formula	symmetry	case	method	remark	result
ZrAsS(100)	#71	slab thickness = 3.6 Å	r²SCAN	-	mean nearest-neighbour distance 2.423 angstrom; vertical distance between the film's topmost and bottommost nuclei 2.773 angstrom; shortest nearest-neighbor distance 2.416 angstrom
Sr4IrPd(001)	#15	slab thickness = 6.4 Å	r2SCAN+SOC	-	N(E) within ~0.2 eV of EF 0.740 states/eV per atom
PtTe5	-	slab cut parallel to the (100) plane, around 10 angstroms thick, outermost tellurium swapped out for sulfur	GGA-PBEsol	-	electron work function 5.63 eV
ZrPd6Au2(100)	#12	slab thickness = 16.8 Å	BLYP	-	N(E) within ~0.2 eV of EF 0.491 states/eV per atom
Hf2PtS2Te2Se2	#8	-	rev-vdW-DF2	-	theoretical E_gap 0.00 eV
V9Mo2(110)	#12	slab thickness = 11.9 Å	r²SCAN	-	N(E) within ~0.2 eV of EF 1.281 states/eV per atom
Mn3Ni(100)	#139	slab thickness = 3.5 Å	AM05	doubtful	N(E) within ~0.2 eV of EF 0.891 states/eV per atom; spin polarisation of the electronic states near the Fermi level -50.33 %
Sr2AsCl(11-20)	#166	slab thickness = 11.1 Å	r2SCAN+D3(BJ)+SOC	-	CBM depth below vacuum 2.43 eV
wolframite-type NiMoO4(001)	#13	slab thickness = 9.7 Å	GGA-PBEsol	not the ground state	mean nearest-neighbour distance 1.834 angstrom; vertical distance between the film's topmost and bottommost nuclei 9.094 angstrom; shortest nearest-neighbor distance 1.757 angstrom
InS	Pnnm	Te substituting for S, 1 in 16	GGA-PBEsol	doubtful: it relaxed to a cell whose proportions differ from the given one's by over 8%	substitutional energy 0.86 eV
NaMn3O6	C2/m	(100) surface, 9.4 Å film	r²SCAN	-	electron work function 5.93 eV
L12 Pd3Sn	Pm-3m	W substituting for Sn, 1 in 8	PET-OMat-S (machine-learned potential)	-	substitutional energy 1.98 eV
Ga7P3As4	#160	-	GGA-PBEsol	-	Voigt–Reuss–Hill shear modulus 47.15 GPa; Young's modulus E in the Hill approximation 117.1 GPa; elastic tensor component C11 146.4 GPa; elastic tensor component C12 44.44 GPa
A15 Cr3Rh	#223	substitutional titanium impurity at the chromium site (TiCr), site fraction 1/24	GGA-PBEsol	-	unit-cell parameter a 4.589 angstrom; ⟨dNN⟩ (dopant site, 14-fold coordination) 2.697 angstrom; per-atom volume change ΔV/V0 1.063 %
Y3Cu4Si2(110)	#12	slab thickness = 7.6 Å	HISS	-	electron work function 3.94 eV
LuH2O2Cl	#11	neutral chlorine vacancy (VCl), 24-site supercell	r2SCAN+D3(BJ)-ATM	-	total magnetization of the cell 1 μ_B; highest spin moment of any atom 0.056 μ_B
CrRhAs	P-62m	(10-10) surface, 16.6 Å film	r²SCAN	not the ground state	N(E) within ~0.2 eV of EF 0.508 states/eV per atom; spin polarisation of the electronic states near the Fermi level 33.58 %; highest spin moment of any atom 3.697 μ_B
InAl2NAs2	-	slab cut parallel to the (11-20) plane, slab thickness of about 8 Å, indexed in the ordered cell, As atoms nearest the surface replaced with P	HISS	doubtful: the k-points may have missed a band edge, or a crossing of bands	theoretical E_gap 2.02 eV
ordered AlP0.2As0.2Sb0.6	#160	-	r²SCAN	-	unit-cell parameter a 4.197 angstrom; c 51.56 angstrom
LaO2	#71	-	HSE12+SOC	-	theoretical E_gap 4.99 eV
In5Al	Cmmm	-	BEEF-vdW	doubtful	N(E) within ~0.2 eV of EF 0.376 states/eV per atom
ScNbGe	P4/nmm	-	HSE	-	theoretical E_gap 0.00 eV
PbCd5S3Se3	#8	neutral selenium vacancy (VSe) (site 3 of 3), 36-atom cell, chemical potentials of the pure elements	DFT-LDA	doubtful: it includes the strain energy of another functional's geometry	formation energy E_f 2.53 eV
SrLa2(10-10)	#164	slab thickness = 6.6 Å	r2SCAN+SOC	doubtful: it includes the strain energy of another functional's geometry	specific surface energy 0.66 J/m2